anatase-structured TiO$_{2}$, coherently strained (001) film, biaxial ε$_{∥}$ = +1%, I41/amd symmetry
functional: HSE06 on r2SCAN+rVV10 geometries
remark: not checked against measurements
calculated band gap: 3.59 eV

the aqueous cleavage of the Si-O bond of Si(OH)3-OB(OH)2 (a cluster model of borosilicate glass) by H3PO4, 3 further explicit waters, etchant at 1 mol/L, associative path
functional: PBE0-D3(BJ)/SMD//B3LYP-D4
remark: this method missed its lab check
Gibbs energy of the reactant complex relative to the separated reactants (25 °C): -1.3 kJ/mol
Gibbs energy of the first transition state relative to the separated reactants (Si-O forms, 25 °C): 42.1 kJ/mol
Gibbs energy of the intermediate relative to the separated reactants (adduct, 25 °C): 34.7 kJ/mol
Gibbs energy of the second transition state relative to the separated reactants (Si-O breaks and H transfer, 25 °C): 56.4 kJ/mol
Gibbs energy of the product complex relative to the separated reactants (25 °C): 10.1 kJ/mol

free pair of neutral boron and niobium atoms, different orbitals for different spins, lowest state found
functional: scalar-relativistic r2SCAN
expectation value of S² (1.5 Å apart): 2.01
expectation value of S² (1.6 Å apart): 2.01

atomic Br adsorbed on Al/Sc-terminated Al3Sc(111) precovered with 13.8 Al per nm², cell cross-section 1.16 nm^2
functional: rev-vdW-DF2
remark: this method missed its lab check on clean surfaces
adsorption energy (negative if bound): -3.19 eV
change in adsorption energy from the clean surface (positive if weaker): 0.36 eV

4-layer stack of H-MoTe2 in AbA BcB CbC AcA stacking, atomic planes listed from the bottom, A/B/C for anions and a/b/c for cations
functional: r2SCAN+rVV10
remark: not checked against measurements
valence band maximum relative to the vacuum above (at Γ): -4.947 eV
share of the valence band maximum on layer 1 from the bottom: 7 %
share of the valence band maximum on layer 2 from the bottom: 43 %
share of the valence band maximum on layer 3 from the bottom: 43 %
share of the valence band maximum on layer 4 from the bottom: 7 %
conduction band minimum relative to the vacuum above (at 0.60 of the way from Γ to K): -3.943 eV

germanium incorporated at one Si lattice site 0.6 Å beneath the Si-terminated (111) surface of TiSi$_{2}$ (C54), crystal axes a, b, c in order of increasing length
functional: BEEF-vdW on rescaled rev-vdW-DF2 geometries
remark: the same calculation in rev-vdW-DF2 missed its lab check on pure metals; the clean surface is partly reconstructed
substitution energy (Ge taken from solid Ge, Si returned to solid Si): -0.07 eV
segregation energy (from the like site 4.4 Å deep, negative if this site is favored): -0.47 eV

Al_ad on Al/Zr-terminated L1_2-Al$_{3}$Zr(100), bulk-truncated surface, most stable termination
functional: RPBE
remark: the same calculation in r2SCAN missed its lab check on pure metals' adatoms
migration barrier: 0.34 eV
activation energy of diffusion, formation plus migration (stoichiometric crystal at 300 °C): 1.32 eV

CaPd$_{2}$Al$_{3}$ in P6/mmm, #191, relaxed using the r2SCAN functional
functional: r2SCAN with spin–orbit coupling + Boltzmann transport with a constant mean free path
remark: not checked against measurements
transverse orbital magnetoresistance Δρ/ρ (averaged over three axes, with field times mean free path at 100 T nm): 7.3 %
transverse orbital magnetoresistance Δρ/ρ (averaged over three axes, with field times mean free path at 1000 T nm): 130 %
longitudinal orbital magnetoresistance Δρ/ρ (averaged over three axes, with field times mean free path at 100 T nm): 3.0 %
longitudinal orbital magnetoresistance Δρ/ρ (averaged over three axes, with field times mean free path at 1000 T nm): 36 %

amorphous indium gallium zinc oxide with an atomic ratio of In:Ga:Zn = 4:2:3, O atom (bonded to 4 In; 2.59 Å from the defect) at an O vacancy (charge 0; the missing O was bonded to 2 In and 2 Zn; nearest metals In at 2.1 Å, Zn at 2.1 Å, Zn at 2.6 Å, In at 3.2 Å and In at 3.5 Å)
functional: r²SCAN
remark: not checked against measurements; a learned potential made the glass; it may ionize in a larger cell; includes a lasting rearrangement of the glass; with the core hole its sign may differ
initial-state O 1s binding-energy shift (relative to its element's mean in the defect-free film): 0.32 eV
initial-state O 1s binding-energy shift (relative to the same atom without the defect): 0.42 eV

Si$_{2}$N$_{2}$O layer on the (001) surface of silicon, O atom (bonded to 2 Si at 1.59 to 1.62 Å with an angle of 132°; 4.7 Å into the amorphous Si2N2O from the interface) in a stack
functional: HSE06 ΔSCF
remark: atoms' shifts narrowly missed their lab check; one small model of the interface
core-level O 1s binding-energy shift (relative to the mean line inside the amorphous Si2N2O): -0.01 eV

aqueous-phase [Zr(C$_{2}$H$_{3}$O$_{2}$)(OH)$_{3}$(H$_{2}$O)$_{2}$], distorted octahedral, singlet, ligand bound by 1 carboxyl O; ligand, in any protonation state: acetate
functional: B3LYP-D4/C-PCM with no outer waters
O-H bond length of the most positive H: 0.971 Å
zero-point energy: 354.7 kJ/mol
coordination number of Zr: 6

As dangling bond (backed by one As, one Ga and one In) with added H near the interface of Al2O3 on As-terminated In0.5Ga0.5As(001), 0.9 Å deep in In$_{0.5}$Ga$_{0.5}$As, interface 1, top As-terminated In$_{0.5}$Ga$_{0.5}$As(001)/Al$_{2}$O$_{3}$ interface
functional: HISS
remark: one site in one model; one charge is only metastable; a lower structure may be missing; the defect moves or rebonds away from this site; the same calculation in HSE06 missed its lab check
transition level above valence band of In0.5Ga0.5As (0/-1): 1.34 eV

surface-bound SiH on the mixed Co/Si-terminated (110) plane of CoSi$_{2}$, cell cross-section 1.21 nm^2
functional: r2SCAN+rVV10//rev-vdW-DF2
remark: not checked against measurements
mean formation energy per adsorbate (0.8 per nm², against SiH4(g) and H2(g)): -1.08 eV
mean formation energy per adsorbate (2.5 per nm², against SiH4(g) and H2(g)): -0.92 eV
mean formation energy per adsorbate (4.9 per nm², against SiH4(g) and H2(g)): -0.92 eV
mean formation energy per adsorbate (7.4 per nm², against SiH4(g) and H2(g)): -0.93 eV
mean formation energy per adsorbate (9.9 per nm², against SiH4(g) and H2(g)): -0.91 eV
mean formation energy per adsorbate (10.7 per nm², against SiH4(g) and H2(g)): -0.82 eV

gaseous B(CO)⁺, singlet, cation of: carbonylboron
functional: ωB97X-D3(BJ)
B-C distance: 2.138 Å

gas-phase adduct of IrF$_{6}$ with SiH$_{3}$N(CH$_{3}$)$_{2}$ preceding ligand exchange to Ir(N(CH$_{3}$)$_{2}$)F$_{5}$ and SiH$_{3}$F, quartet state
functional: ωB97X-D3(BJ)
entropy at 298 K and 1 bar relative to the separated reactants: -137.9 J/(mol K)
total Hirshfeld charge on the first reactant's atoms: -0.62 e
net spin population on the first reactant's atoms: 2.02

amorphous indium gallium zinc oxide with an atomic ratio of In:Ga:Zn = 1:3:2, O atom (bonded to 1 In, 1 Ga and 1 Zn; to 1 In, 2 Ga and 1 Zn without the defect; 3.14 Å from the defect) at an O vacancy holding one H (charge +1; as H on metal; the missing O was bonded to 1 In, 1 Ga and 1 Zn; nearest metals Zn at 1.7 Å, Ga at 2.0 Å, In at 2.6 Å, Ga at 3.1 Å and Ga at 3.2 Å)
functional: HSE06 on r2SCAN geometries
remark: such values missed their lab check; a learned potential made the glass
quadrupole coupling C_Q of ¹⁷O: -2.94 MHz